First-principles data

Q: What does PET-OMat, Reuss's bound at 300 K (on a structure that the potential relaxed and DFT didn't) give for DyWN2 (space group C2/m)?
A: The Reuss bulk modulus at 300 K by a learned potential is 224 GPa.

Task: estimate the a learned potential, Reuss's bound at 300 K, on a structure that the potential relaxed and DFT didn't result for Zr5Pd3H (space group P63/mcm).
Answer: Reuss bulk modulus at 300 K by a learned potential 136.8 GPa

Task: estimate the a learned potential, Reuss's bound at 300 K, on a structure that the potential relaxed and DFT didn't result for GaPd3 (space group I4/mcm).
Answer: Reuss bulk modulus at 300 K by a learned potential 167.8 GPa

Q: What does a learned potential, Reuss's bound at 300 K, on a structure that the potential relaxed and DFT didn't give for GaGe2Ho2 (space group P4/mbm)?
A: The Reuss bulk modulus at 300 K by a learned potential is 70.8 GPa.